DFT results

1. wurtzite ZnO doped with 16.7% Mg on the cation sites, (0001) thin film under +1% biaxial strain, one quasirandom Zn40Mg8O48 supercell: HSE06 on r2SCAN+rVV10 geometries (remark: this method missed its lab check) calculated band gap (counting any defect levels) 3.0 eV
2. a-InGaZnO4 cooled at a rate of 270 × 10¹² K/s, O atom (bonded to 1 In, 1 Ga and 1 Zn at 1.86 to 2.22 Å), pristine, quenched model 7: HSE06 on r2SCAN geometries (remark: such values missed their lab check; a learned potential made the glass) quadrupole coupling C_Q of ¹⁷O 4.11 MHz
3. antiparallel bilayer of GaSe in AbbA CbbC stacking, stacking sequence read from the bottom up, capital letters denote anions: r2SCAN+rVV10 (remark: not checked against measurements) energy relative to AbbA BaaB stacking 2.03 meV per unit cell
4. TiN (100), bare, reaction RuO4 → RuO3* + O* at a full inhibitor layer of 1,3-dimethylimidazol-2-ylidene (bound by IMe → C5H7N2* + ½ H2; 3.4 per nm²), 10 Pa gas pressure, 1.78 nm² cell: transition-state theory on optB88-vdW//r2SCAN+rVV10 (remark: not checked against measurements; from a constrained structure, not a true saddle; its electronic state is in doubt; other bonds change too; with estimated vibrations) log10 of the net rate per site in s⁻¹, ignoring competing reactions (150 °C) 4.3, log10 of the net rate per site in s⁻¹, ignoring competing reactions (250 °C) 4.3, log10 of the net rate per site in s⁻¹, ignoring competing reactions (350 °C) 4.2
5. monolayer GeSe in the SnS structure, under -1% biaxial strain, relaxed from a polar initial structure: PBEsol (remark: not checked against measurements) lattice constant along the armchair axis 4.030 Å, lattice constant along the zigzag axis 3.904 Å, thickness between its outer atomic planes 2.66 Å, polar displacement of the metals along the armchair axis 0.211 Å, in-plane 2D polarization 266 pC/m, effective charge of a metal atom over its polar displacement 6.2 e
6. bare Ru(0001), reaction Ru(tmm)(CO)3 → Ru(tmm)(CO)2* + CO* (Ru(tmm)(CO)3 = tricarbonyl(trimethylenemethane)ruthenium) at a full inhibitor layer of butanal (bound by butanal → C4H7O* + ½ H2; 3.8 per nm²), less one molecule per cell,, 1.57 nm² cell, gas at 10 Pa: transition-state theory on r2SCAN+rVV10 (remark: not checked against measurements; from a constrained structure, not a true saddle; the inhibitors move aside, over an unknown barrier; the top may be a constrained point on the way into the layer; with estimated vibrations) log10 of the net rate per site in s⁻¹, ignoring competing reactions (150 °C) -0.4, log10 of the net rate per site in s⁻¹, ignoring competing reactions (250 °C) -0.5, log10 of the net rate per site in s⁻¹, ignoring competing reactions (350 °C) -0.7
7. amorphous oxide with a metal composition of In:Ga:Zn = 3:1:2, Zn atom (bonded to 4 O at 1.91 to 2.00 Å) (the higher in coupling of 2 such), pristine, quenched model 1: r2SCAN (remark: such values missed their lab check; a learned potential made the glass) quadrupole coupling C_Q of ⁶⁷Zn 20.4 MHz, field-gradient asymmetry η 0.85
8. bare molybdenum(110) versus amorphous SiO2, OH coverage 4.1 nm⁻², initial uptake of tricarbonyl(cycloheptatriene)molybdenum after the inhibitor (dimethylamino)trimethylsilane (100 Pa; a full layer wherever it stays), gas-phase precursor at a pressure of 10 Pa: transition-state theory on optB88-vdW//r2SCAN+rVV10 (no better than guessing on published processes) (remark: r2SCAN+rVV10 missed its lab check on sticking probabilities; first steps on ideal surfaces, not a film's selectivity; one patch of a glass that a learned potential made; the slab has a lower form; this approach missed its lab check on selectivity; uptake on Mo(110) is rough; uptake on SiO2 is rough) log10 of the uptake rate on Mo(110) over that on SiO2 (150 °C) 18.4, log10 of the uptake rate on Mo(110) over that on SiO2 (250 °C) 14.4
9. Si, point defect Sb_Si, +1 charge state, excluding phonon scattering by free carriers: HSE06 (partly with r2SCAN force constants) + T-matrix and Boltzmann transport (remark: the same calculation in r2SCAN missed its lab check on dopants that give free carriers) lattice thermal conductivity at 300 K (1e17 defects/cm³) 173 W/(m K), lattice thermal conductivity at 300 K (1e18 defects/cm³) 167 W/(m K), lattice thermal conductivity at 300 K (1e19 defects/cm³) 139 W/(m K), lattice thermal conductivity at 300 K (1e20 defects/cm³) 78.6 W/(m K), lattice thermal conductivity at 300 K (1e21 defects/cm³) 26.7 W/(m K)
10. [TiO(OH)4]²⁻(aq) + C2H4O2(aq) ⇌ [TiO(C2H3O2)(OH)3(H2O)]²⁻(aq), ligand, in any protonation state: acetate: ωB97M-V/SMD//B3LYP-D4 with 12 explicit outer waters plus a DLPNO-CCSD(T) correction found without them (remark: not checked against measurements, and ωB97M-V/SMD's mean absolute error on binding constants is 1.8 log units) log10 of the equilibrium constant at 25 °C 5.3
11. Cu_Sc in ScSi(010) (Sc-terminated, top-plane site), axes c < a < b: r2SCAN+rVV10 on rescaled rev-vdW-DF2 geometries (remark: the same calculation in rev-vdW-DF2 missed its lab check on pure metals) substitution energy (Cu taken from solid Cu, Sc returned to solid Sc) 2.02 eV
12. perovskite polymorph of SrTiO3, (110) film at -2% biaxial strain, space group Imma, pseudocubic axes a ≤ b: LDA (remark: not checked against measurements) lattice constant a 3.846 Å, lattice constant b 3.847 Å, lattice constant c 3.777 Å, volume per formula unit 55.84 Å³, mean bond angle at the anions that join octahedra 168.0 degrees, largest deviation of a cell angle from 90° 2.1 degrees
13. the reaction Ru(dmbd)* → Ru* + dmbd* on Al-terminated RuAl(100), dmbd: 2,3-dimethylbutadiene: harmonic transition-state theory on optB88-vdW//rev-vdW-DF2 (remark: the same calculation in rev-vdW-DF2 missed its lab check on barriers; DFT didn't follow the whole path) log10 of the forward rate constant in s⁻¹ (200 °C) -0.9, log10 of the forward rate constant in s⁻¹ (300 °C) 1.3, log10 of the forward rate constant in s⁻¹ (400 °C) 2.9, log10 of the backward rate constant in s⁻¹ (300 °C, per site at unit coverages) 6.3
14. monoclinic HfO2 (#14), point defect Ti_i, minimum-energy geometry along the jump path: PBEsol (remark: a rival form or path lies close; not checked against measurements) lowest principal value of the elastic dipole (positive if it expands the crystal) (charge +4, Fermi level at the valence band top) 2.5 eV, middle principal value of the elastic dipole (positive if it expands the crystal) (charge +4, Fermi level at the valence band top) 13.7 eV, highest principal value of the elastic dipole (positive if it expands the crystal) (charge +4, Fermi level at the valence band top) 27.4 eV
15. gas-phase dissociative electron attachment e⁻ + Ta(iPr)Cl4 → TaCl4⁻ + iPr: B2GP-PLYP-D3(BJ)//ωB97X-D3(BJ) (remark: not checked against measurements; a ground state's spin is unsure) thermochemical threshold energy at 0 K 0.48 eV
16. S site substituted by O2 in free-standing 2D 1T-HfS2: r2SCAN+rVV10 + SOC (remark: the same atoms are lower as another defect; such values missed their lab check) transition level above valence band (+2/0) -0.42 eV, transition level below conduction band (+2/0) 1.99 eV, transition level relative to the vacuum level (+2/0) -7.07 eV
17. CN overlayer on Mo(111), lateral cell area: 1.2 nm²: rev-vdW-DF2 (remark: the surface itself rearranges; a forced packing, past saturation) work function (15.8 per nm²) 8.14 eV, mean Bader charge per adsorbate (15.8 per nm²) -0.94 e, work function (17.5 per nm²) 8.76 eV, mean Bader charge per adsorbate (17.5 per nm²) -0.86 e
18. α-Al2O3 (0001), clean surface, reaction AlCl3* + NH3(g) → AlCl3(NH3)* at a top Al atom (originally bonded to 3 O), A = 1.37 nm² per surface cell: RPBE//r2SCAN+rVV10 (remark: not checked against measurements; a state may be metastable) reaction energy of the ligand's uptake 1.35 eV
19. B-N bond breaking by OH⁻(aq) in SiBN modeled as a B(OH)2-NHSiH3 cluster, associative attack at 1 molar etchant, with 3 more water molecules included explicitly: DLPNO-CCSD(T)/CBS//B3LYP-D4 plus ωB97M-V/SMD solvation (remark: this method missed its lab check) Gibbs energy of the reactant complex relative to the separated reactants (25 °C) 1.3 kJ/mol, Gibbs energy of the first transition state relative to the separated reactants (B-O forms and H transfer, 25 °C) 64.5 kJ/mol, Gibbs energy of the first intermediate relative to the separated reactants (adduct, 25 °C) 14.5 kJ/mol, Gibbs energy of the second transition state relative to the separated reactants (H transfer, 25 °C) 37.9 kJ/mol, Gibbs energy of the second intermediate relative to the separated reactants (adduct, 25 °C) 37.0 kJ/mol, Gibbs energy of the third transition state relative to the separated reactants (B-N breaks, 25 °C) 39.6 kJ/mol
20. cubic Cu (#225), relaxed (111)[11-2] shear, constant hydrostatic P = 8 GPa, stress and strain measured from the pressurized state: r2SCAN strain enthalpy (at 14% shear strain) 18.3 meV/atom, strain enthalpy (at 17.5% shear strain) 24.5 meV/atom
21. the sublimation 1/4 Nb4Cl16F4(s) → NbCl4F(g), molecular crystal, space group P-1, 1 formula unit per primitive cell: rev-vdW-DF2 (remark: this method missed its lab check on differences between like compounds; this functional's sublimation energies depend on the pseudopotentials) static sublimation energy (no vibrations) 91.0 kJ/mol, sublimation enthalpy at 298 K 86.5 kJ/mol
22. antipolar orthorhombic (Pbca) HfO2 with Ca on 3.12% of the cation sites and compensating vacancies on 1.56% of the O sites, clamped to the polar phase's (111) plane at +1% biaxial strain, in its own lowest orientation, one quasi-random Hf31CaO63 cell: r2SCAN (remark: not checked against measurements) energy relative to the polar Pca21 film -9.1 meV per formula unit
23. W_2 cluster on α-cristobalite SiO2(101) functionalized with Cl at 4.9 per nm², lowest-lying isomer found, unreacted with the support: rev-vdW-DF2 (remark: the same calculation in r2SCAN+rVV10 missed its lab check; rests on an intact structure that is metastable against reacting with the surface) binding energy per atom against isolated adatoms (positive if bound) 2.59 eV, energy to detach one atom as an isolated adatom 5.18 eV, energy per atom relative to the bulk metal 5.83 eV, binding energy per atom against free atoms (positive if bound) 2.90 eV
24. gas-phase ion-pair formation e⁻ + Ru(OMe)2 → Ru(OMe)⁺ + OCH3⁻ + e⁻: r2SCAN-D4//ωB97X-D3(BJ) (remark: not checked against measurements) thermochemical threshold energy at 0 K 9.34 eV